Simulation summary

Task: estimate the optB86b-vdW on r²SCAN geometries result for cadmium diffusion by exchange with a vacancy in RhSi (space group Pnma, #62) (replacing silicon, paired with a silicon vacancy, b the shortest and c the longest axis) (remark: not checked against measurements; activation energies built on it missed their lab check).
Answer: migration barrier (along [010]) 1.11 eV, upper bound on the migration barrier (in all three dimensions) 2.25 eV and top of the highest hop in which the guest moves (above the lowest guest-vacancy pair) 0.46 eV

Q: What does PBEsol on r²SCAN geometries give for aluminum diffusion by exchange with a vacancy in RuSi (space group Pm-3m, #221) (substitutional on the Ru site, paired with V_Ru) (remark: not checked against measurements; an upper bound; activation energies built on it missed their lab check)?
A: The migration barrier (in all three dimensions) is 3.86 eV and the top of the highest hop in which the guest moves (above the lowest guest-vacancy pair) is 1.28 eV.

Q: What does RPBE give for diffusion of the pair of substitutional Mn and a vacancy on Al sites along the (211) twin boundary in θ-CuAl2 (remark: not checked against measurements; may depend on the cell's width; a lower path may exist)?
A: The migration barrier (along [01-1]) is 0.74 eV, the migration barrier (in the plane, perpendicular to [01-1]) is 0.74 eV, the migration barrier in the easiest direction minus the bulk's is -0.02 eV and the migration barrier in the easiest direction minus the bulk's, plus the segregation energy is -0.58 eV.

Q: What does optB86b-vdW on r²SCAN geometries give for silver diffusion by exchange with a vacancy in AlRh (space group Pm-3m, #221) (substitutional on the Al site, paired with V_Al) (remark: not checked against measurements; activation energies built on it missed their lab check)?
A: The migration barrier (in all three dimensions) is 2.42 eV and the top of the highest hop in which the guest moves (above the lowest guest-vacancy pair) is 2.42 eV.

Task: estimate the DFT-r2SCAN result for diffusion of the interstitial N along the (211) twin boundary in C11b MoSi2 (remark: not checked against measurements).
Answer: migration barrier (along [1-20]) 0.97 eV, migration barrier (along [21-5]) 0.97 eV, migration barrier in the easiest direction minus the bulk's 0.01 eV and migration barrier in the easiest direction minus the bulk's, plus the segregation energy -2.35 eV

Q: What does optB86b-vdW on r²SCAN geometries give for cadmium diffusion by exchange with a vacancy in B2Ti (space group P6/mmm, #191) (substitutional on the Ti site, paired with V_Ti) (remark: not checked against measurements; activation energies built on it missed their lab check)?
A: The migration barrier (within the (001) plane) is 5.36 eV, the upper bound on the migration barrier (in all three dimensions) is 8.64 eV and the top of the highest hop in which the guest moves (above the lowest guest-vacancy pair) is 1.10 eV.

Q: What does RPBE on r²SCAN geometries give for tantalum diffusion by exchange with a vacancy in Si2Zr (space group Cmcm, #63) (Zr-site substitution with a V_Zr partner, c < a < b setting) (remark: not checked against measurements; activation energies built on it missed their lab check)?
A: The migration barrier (within the (010) plane) is 4.99 eV, the upper bound on the migration barrier (in all three dimensions) is 5.62 eV and the top of the highest hop in which the guest moves (above the lowest guest-vacancy pair) is 4.99 eV.

Task: estimate the DFT-r2SCAN result for In migration by the interstitial mechanism in MoN (space group Pnma) (axes b < c < a) (remark: not checked against measurements; the perfect host can distort, which makes this less sure).
Answer: migration barrier (along [010]) 3.13 eV, upper bound on the migration barrier (in all three dimensions) 3.43 eV, solution energy at the highest saddle (against bulk In) 13.93 eV, energy of the true interstitial above the lowest form, where it takes a host atom's site 3.02 eV and migration barrier as a true interstitial, never resting on a host atom's site 0.66 eV

Task: estimate the RPBE result for diffusion of the interstitial N in bulk RuAl (remark: the same calculation in r2SCAN missed its lab check).
Answer: migration barrier 1.64 eV

Q: What does DFT-r2SCAN give for Mn_i migration in zircon-type O4SiZr (path: the lowest for long-range travel along one line, charge +3) (remark: not checked against measurements)?
A: The migration barrier is 0.70 eV and the migration volume (positive if pressure raises the barrier) is 0.8 Å³.

Task: estimate the DFT-PBEsol result for S_i migration in N2OSi2 (space group Cmc2_1, #36) (path: the lowest for long-range travel along one line, charge 0) (remark: not checked against measurements).
Answer: migration barrier 0.70 eV